formula	symmetry	method	result
orthorhombic Nb₁₂Bi₃Sb	No. 47	r²SCAN	interband part of Im ε(ω) at a photon energy of 0.5 eV 95; interband part of Im ε(ω) at a photon energy of 0.75 eV 56; interband part of Im ε(ω) at a photon energy of 1 eV 41; interband part of Im ε(ω) at a photon energy of 1.25 eV 36; interband part of Im ε(ω) at a photon energy of 1.5 eV 39; interband part of Im ε(ω) at a photon energy of 2 eV 30
CsRbPb2Sb2	P3m1	r2SCAN+rVV10 shifted to the HSE06 gap	n(0) 3.43; ε_inf 11.8; refractive index at 589 nm 3.74; Δn (long-wavelength limit) 0.557; birefringence value (Δn) at λ = 589 nm 1.238; absorption threshold for vertical transitions at α = 1 μm⁻¹ 0.83 eV
monoclinic KTl₅Cl₆	No. 12	r2SCAN+rVV10	average volume per atom 31.9 Å³ per atom
cubic U₆Fe₁₆Si₇	No. 225	r²SCAN	Fe–Si nearest-neighbor distance 2.43 Å; U–Fe nearest-neighbor distance 2.82 Å